Calculated properties

DFT (r2SCAN) run on In3P2Sb (I-4m2), at 3 GPa finished: lattice constant a = 4.266 Å, lattice constant c = 18.05 Å, density = 5.342 g/cm³, mean distance to the nearest neighbour = 2.581 Å, shortest distance from In to its first shell of neighbours = 2.548 Å, longest distance from In to its first shell of neighbours = 2.738 Å
r2SCAN+D3(BJ) run on BSe (R-3m) finished: lattice constant a = 3.252 Å, mean distance to the nearest neighbour = 1.885 Å, shortest distance from B to its first shell of neighbours = 1.680 Å, longest distance from B to its first shell of neighbours = 1.680 Å
DFT-PBEsol run on TiNbO4 (I-4m2), under uniaxial strain of +2% in the [001] direction finished: lattice constant a = 3.880 Å, lattice constant c = 9.759 Å, density = 4.629 g/cm³, mean distance to the nearest neighbour = 1.984 Å, shortest distance from Ti to its first shell of neighbours = 1.984 Å, longest distance from Ti to its first shell of neighbours = 2.022 Å
DFT (r2SCAN) run on TaPt (Cmcm), (010)-plane biaxial strain: +3% finished: lattice constant a = 2.886 Å, lattice constant b = 10.12 Å, lattice constant c = 4.709 Å, density = 18.16 g/cm³, mean distance to the nearest neighbour = 2.652 Å, shortest distance from Ta to its first shell of neighbours = 2.652 Å